## CuCdP(311) slab [F4̄3m]
r2SCAN results
remark: perhaps lowered by a distortion
surface energy γ: 0.48 J/m²

## NaGaS₂ [I4̄2d]
r2SCAN results
K_0: 38 GPa